Computed values

Q: What does r2SCAN+rVV10 give for the etch step (*N)2(*NH)SiH + HF(g) → (*N)2SiHF···*NH2 (HF adding across the Si-N back bond (to *NH)) on β-Si3N4 (0001) slab, Si-H coverage 6.0 nm⁻² and NH coverage 6.0 nm⁻² (1.50 nm² supercell) (remark: charges from the smooth valence density)?
A: The Bader charge of the reacting Si atom at the transition state is 2.97 e, the Bader charge of the reacting N atom at the transition state is -1.85 e, the Bader charge of the reacting F atom at the transition state is -0.82 e and the Bader charge of the reacting H atom at the transition state is 0.58 e.